First-principles data

At the r2SCAN+rVV10 level, ZrO2:Ba (Pca2₁, 3.12% cation-site substitution, 1.56% of O sites vacant for charge balance) (epitaxially strained to the (111) plane of the polar phase at -2% biaxial strain, in its own lowest-energy orientation, single Zr31BaO63 SQS) shows a cell volume normalised by the number of cation sites of 33.38 Å³ and a mean in-plane stress (tensile positive) of -8.0 GPa. At the PBEsol on HSE06 geometries level, B on Si's site next to P on Si's site in β-Si3N4 (P63/m) (charge -1, spin 1/2, about C1 symmetry, nucleus: Si with 4 N at 1.73 to 1.74 Å, 4.89 Å from the atom with the most spin) (remark: this charge is never the stable one; the isotropic part lacks core polarization) shows a ²⁹Si a_iso of -39.6 MHz and a ²⁹Si anisotropic hyperfine parameter b (with A∥ = a + 2b) of -1.86 MHz. According to r2SCAN meta-GGA, Hf0.5Zr0.5O2:Al (Pca2₁, 6.25% cation-site substitution, 1.56% of O sites vacant for charge balance) (film orientation (111), biaxial strain +1%, one Hf15Zr15Al2O63 SQS, switching path: uniform, via tetragonal) (remark: the same calculation in r2SCAN+rVV10 missed its lab check; the tetragonal structure is distorted; real films switch at far lower fields) has an intrinsic coercive field from the maximum slope of the switching path, forward of 8.3 MV/cm and a backward intrinsic coercive field (maximum-slope estimate from the switching path) of 4.0 MV/cm. At the HSE06 on r2SCAN+rVV10 geometries level, h-BN-like GaN with 8.33% La substitution on the cation sublattice, layers constrained to be planar (in-plane lattice fixed to that of wurtzite (0001) at +1% biaxial strain, one Ga44La4N48 special quasirandom structure) (remark: this method missed its lab check) shows a calculated electronic band gap (counting any defect levels) of 2.84 eV. At the harmonic transition-state theory on RPBE//rev-vdW-DF2 level, the reaction step Ta(NH)F2(ad) → Ta(HF)NF(ad) over ε-TaN(10-11) with nitrogen termination shows a 200 °C forward rate constant, log10(k/s⁻¹) of -6.7, a 300 °C forward rate constant, log10(k/s⁻¹) of -3.1, a 400 °C forward rate constant, log10(k/s⁻¹) of -0.5 and a log10 kb(300 °C) in s⁻¹, backward reaction of 10.7. At the optB88-vdW//r2SCAN+rVV10 level, the reaction Si(nBu)(OH)3 → Si(nBu)(OH)2* + OH* (Si(nBu)(OH)3 = butyltrihydroxysilane) on clean (100)-oriented TiN surface (cell footprint 1.16 nm²) (remark: not checked against measurements) shows an E(adsorbed products) − E(separated reactants) of -1.44 eV. At the LAK on r2SCAN geometries level, an O atom (bonded to 2 In, 1 Ga and 1 Zn; 2.78 Å from the defect) at interstitial H (charge -1; as H on metal; nearest metals Zn at 1.7 Å, In at 2.0 Å, Zn at 2.4 Å, Zn at 3.1 Å and Ga at 3.3 Å) in In-Ga-Zn oxide (amorphous, 1:1:4 metal atomic ratio) (remark: such values missed their lab check; a learned potential made the glass; usually not the lowest form at this charge) shows a nuclear quadrupole coupling constant C_Q of ¹⁷O of -1.77 MHz. At the r2SCAN+rVV10 level, the band of the O-H stretch of OH bonded to Si (2 modes per cell) at the reacting site before the step O-H* + Si(nPr)Cl3 → O-Si(nPr)Cl2* + HCl on a-SiO2 terminated by OH at an areal density of 4.1 nm⁻² (cell covering 1.5 square nanometres) (remark: one small patch, and a learned potential made the glass) shows a mean bond length ⟨r⟩ of the stretching bonds of 0.959 Å and a bond-projected interatomic force constant in Cartesian coordinates of 50.8 eV/Å². According to B2GP-PLYP-D3(BJ)//ωB97X-D3(BJ), gaseous Cu(OiPr) (name: isopropoxocopper) (remark: not checked against measurements) has a first vertical ionization energy of 8.49 eV, an adiabatic ionisation energy of 8.30 eV, an EA_v of 0.96 eV, an adiabatic electron affinity Eea of 1.02 eV and an anion VDE of 1.14 eV. According to LAK on r2SCAN geometries, an O atom (bonded to 2 In and 3 Zn; 3.31 Å from the defect) at an O vacancy (charge 0; the missing O was bonded to 1 In and 3 Zn; nearest metals Zn at 1.7 Å, Zn at 1.8 Å, Zn at 2.1 Å, In at 2.2 Å and Zn at 2.9 Å) in amorphous In-Zn mixed oxide with a molar In-to-Zn ratio of 1:5 (remark: such values missed their lab check; a learned potential made the glass; it may ionize in a larger cell; the sign means little, as η is near 1) has a nuclear quadrupole coupling constant C_Q of ¹⁷O of -2.68 MHz. At the r2SCAN meta-GGA level, ZrO2:Mg (Pca2₁, 3.12% cation-site substitution, 1.56% of O sites vacant for charge balance) (epitaxially strained to the (001) plane of the polar phase at 0% biaxial strain, in its own lowest-energy orientation, single Zr31MgO63 SQS) (remark: not checked against measurements) shows a total energy difference with respect to the Pca2_1 ferroelectric film of 0.0 meV per formula unit. At the r2SCAN meta-GGA level, interstitial C in α-Al2O3 (R-3c) (net spin 0 μB at charge +2 and 1 μB at charge +1, in a metastable form at charge +2) (remark: the same atoms are lower as another defect; one charge is never the lowest (negative U); this method missed its lab check) shows a double donor level (2+/+) above Ev of 3.13 eV and a double donor level (2+/+) below Ec of 4.02 eV. According to r2SCAN meta-GGA, an In atom (bonded to 5 O at 2.06 to 2.26 Å) in In-Ga-Zn oxide (amorphous, 4:2:3 metal atomic ratio) (quenched, defect-free, sample ID 3) (remark: such values missed their lab check, which had only other elements; a learned potential made the glass) has a ¹¹⁵In NQCC (C_Q) of -207 MHz and an EFG asymmetry parameter η of 0.63. At the r2SCAN+rVV10//rev-vdW-DF2 level, the bond scission of adsorbed CH3N(CH)CH3 that gives CH3N(C)CH3* and H* on ruthenium (0001) (remark: not checked against measurements) shows a ΔE_rxn (species adsorbed separately) of -0.77 eV. At the HSE06 on r2SCAN geometries level, an In atom (neighbours O at 2.08, 2.16, 2.16 and 2.29 Å; H at 1.79 Å; nearest metal In at 2.99 Å; 1.79 Å from the defect) at interstitial H (charge -1; as H on metal; nearest metals In at 1.8 Å, In at 2.1 Å, Zn at 2.6 Å, Ga at 3.1 Å and In at 3.2 Å) in In-Ga-Zn oxide (amorphous, 3:1:2 metal atomic ratio) (remark: such values missed their lab check, which had only other elements; a learned potential made the glass; usually not the lowest form at this charge) shows a ¹¹⁵In NQCC (C_Q) of -211 MHz and an EFG asymmetry parameter η of 0.57. At the r2SCAN+rVV10 level, P21/c Hf0.5Zr0.5O2 with 6.25% of the cations replaced by La, charge-balanced by O vacancies at 1.56% site concentration (epitaxially strained to the (001) plane of the polar phase at -2% biaxial strain, in its own lowest-energy orientation, single Hf15Zr15La2O63 SQS) shows a mean Bader charge on La atoms of 2.12 e, a mean Bader charge on Hf atoms of 2.71 e, a mean Bader charge on Zr atoms of 2.67 e and a mean Bader charge on O atoms of -1.35 e. According to r2SCAN meta-GGA, slip by 1/3[2-1-10] on (0001) in carborundum (SiC) (P6_3mc) (4H polytype, shuffle set, free-electron concentration 10×10²⁰ cm⁻³) (remark: not checked against measurements) has an unstable stacking energy, atoms relaxed only perpendicular to the fault plane of 3870 mJ/m², a fraction of the full slip at which the generalized stacking fault energy peaks, relaxed only along the normal of 0.5 and a peak restoring shear stress from the GSFE curve, normal-only relaxation of 39.57 GPa. According to rev-vdW-DF2, the reaction N2* → 2 N* on Si-terminated tetragonal MoSi2(112) precovered with 16.9 Si per nm² (1.24 nm² of surface per periodic cell) (remark: not checked against measurements; the surface itself rearranges; the layer rearranges into a lower form than its reference; the layer has a lower arrangement that the search missed) has a ΔE_rxn (species adsorbed separately) of -1.36 eV. According to r2SCAN on r2SCAN+rVV10 geometries, a (111)-cut slab of cubic ZrO2 (P-43m) with 5 cationic layers and vacuum on both sides (at -1.5% biaxial strain, bare, held to its symmetry) (remark: not checked against measurements; keeps its phase only while its symmetry is held) has a surface energy γ (mean of both faces, relative to the equally strained crystal) of 1.04 J m-2, an E_rel (ref. bulk m-phase, P21/c, at zero strain) of 412.6 meV per cation and a vacuum level difference between the polar faces (positive minus negative) of -0.07 eV. At the scalar-relativistic LDA level, an isolated pair of neutral Si and S atoms (lowest electronic state found, classical scattering by the repulsive part of the potential, by centre-of-mass energy) (remark: not checked against measurements) shows a diffusion cross section at 100 eV of 2.95 Å², a diffusion cross section at 300 eV of 1.58 Å², a diffusion cross section at 1000 eV of 0.720 Å² and a diffusion cross section at 3000 eV of 0.295 Å². At the scalar-relativistic MP2 level, an isolated pair of neutral Mg and Pb atoms (lowest electronic state found, relative to the separate atoms) (remark: not checked against measurements) shows a potential energy of interaction with the atoms 0.35 Å apart of 4047.9 eV, a potential energy of interaction with the atoms 0.4 Å apart of 2836.8 eV, a potential energy of interaction with the atoms 0.45 Å apart of 2032.2 eV, a potential energy of interaction with the atoms 0.5 Å apart of 1480.8 eV and a potential energy of interaction with the atoms 0.6 Å apart of 830.7 eV. At the HSE06 on r2SCAN geometries level, an O atom (neighbours Zn at 1.92 Å (which has 4 O), Zn at 1.95 Å (4 O), Zn at 1.99 Å (4 O), Zn at 2.03 Å (4 O); 3.13 Å from the defect) at an O vacancy (charge +2; the missing O was bonded to 2 In and 2 Zn; nearest metals In at 2.2 Å, In at 2.4 Å, Zn at 2.7 Å, Zn at 2.9 Å and Zn at 3.1 Å) in melt-quenched amorphous InGaZnO4 (quench rate 270 K/ps) (remark: such values missed their lab check; a learned potential made the glass) shows a nuclear quadrupole coupling constant C_Q of ¹⁷O of 1.08 MHz and an EFG asymmetry parameter η of 0.50. At the a mean-field microkinetic model on RPBE//rev-vdW-DF2 (worse than guessing on published processes) level, thermal atomic layer deposition of Mo on Mo(111) from MoCl5 and H2O, with MoCl5 dosed first (doses: 10 Pa for 2 s then 100 Pa for 10 s, with 5 s purges) (remark: this model missed its lab check; saturation is unsure, as dense layers rebuild the surface; no growth of Mo, with solid MoCl2 favoured; that may be false, as this functional puts deposition too far uphill) shows a net Mo growth per cycle at 100 °C of 0.00 atoms/nm². According to harmonic transition-state theory on r2SCAN+rVV10//rev-vdW-DF2, the reaction Al(C2H5)3* → Al(C2H5)2* + C2H5* on Al-terminated θ-CuAl2(001) precovered with 1.1 dmap per nm² (1.83 nm² cell, dmap: 1-dimethylamino-2-propoxide) (remark: the same calculation in rev-vdW-DF2 missed its lab check on clean surfaces' barriers; it may split as it lands; the saddle has no imaginary mode on a rigid slab; the saddle is mainly another motion than the bond's breaking; may be too fast, as any rise to the separated fragments isn't counted) has a 200 °C forward rate constant, log10(k/s⁻¹) of 10.3, a 300 °C forward rate constant, log10(k/s⁻¹) of 10.6 and a 400 °C forward rate constant, log10(k/s⁻¹) of 10.8. According to r2SCAN+rVV10, the band of the symmetric As-H stretch of AsH2 bonded to Si (mixed with the Si-H stretch of SiH bonded to three Si; one mode per cell) at the reacting site after the step AsH3(g) → AsH2* + H* (at two bonded surface atoms (bare Si and bare Si)) on otherwise H-passivated (110) surface of Si (cell covering 1.3 square nanometres) (remark: the product may have lower forms) has an ω_harm of 2165 1/cm, an anharmonic frequency (Morse estimate) of 2087 1/cm and an ω_harm (D in place of H) of 1543 1/cm. According to ωB97M-V without VV10//ωB97X-D3(BJ), gaseous CoCp(OH2) (name: aqua(cyclopentadienyl)cobalt) has an electric dipole moment of 5.24 D. According to rev-vdW-DF2, Si(OEt)4 adsorbed on bare C54-TiSi2(001) (molecularly adsorbed at 0.64 per nm²) (remark: not checked against measurements; the thin slab distorts; the surface is metastable, as it has a lower form) has an E_ads (negative for stable adsorption) of -2.03 eV. At the r2SCAN meta-GGA level, Rh (Fm-3m) (in hydrostatic tension) (remark: run without spin, though a magnetic state lies lower at the highest stress; past the first instability in r2SCAN) shows a lowest phonon frequency at 10% mean linear strain (small-supercell wavevectors, translational modes excluded, negative if imaginary) of -1.27 THz. According to r2SCAN-D4//ωB97X-D3(BJ), the gas-phase dissociative ionization e⁻ + RuMeF → RuF + CH3⁺ + 2 e⁻ (remark: not checked against measurements) has a thermochemical onset at 0 K of 12.70 eV. At the scalar-relativistic MP2 level, a pair of neutral C and Ti atoms in vacuum (zero of energy at infinitely separated atoms, lowest electronic state obtained) (remark: not checked against measurements) shows a potential energy of interaction with the atoms 0.1 Å apart of 9692.3 eV, a potential energy of interaction with the atoms 0.125 Å apart of 6804.1 eV, a potential energy of interaction with the atoms 0.15 Å apart of 5016.5 eV, a potential energy of interaction with the atoms 0.2 Å apart of 2953.7 eV, a potential energy of interaction with the atoms 0.25 Å apart of 1850.4 eV and a potential energy of interaction with the atoms 0.3 Å apart of 1219.5 eV. According to r2SCAN meta-GGA, Mg3 Ru2 (P4_132) (r2SCAN lattice parameters and atomic positions) has a ρ₀λ product (constant mean free path approximation) of 31.9 ×10⁻¹⁶ Ω m². According to LAK, Ge1 Lu1 Pt1 (Pnma) (geometry optimized at the r²SCAN level, axis convention b < a < c) has a ballistic-limit conductance per cross-sectional area, current crossing the (001) plane of 0.320 ×10¹⁵ S/m², a ballistic-limit conductance per cross-sectional area, current crossing the (100) plane of 0.387 ×10¹⁵ S/m², a ballistic-limit conductance per cross-sectional area, current crossing the (010) plane of 0.559 ×10¹⁵ S/m², a ballistic-limit conductance per cross-sectional area, current crossing the (110) plane of 0.508 ×10¹⁵ S/m², a ballistic-limit conductance per cross-sectional area, current crossing the (101) plane of 0.363 ×10¹⁵ S/m² and a ballistic-limit conductance per cross-sectional area, current crossing the (011) plane of 0.514 ×10¹⁵ S/m².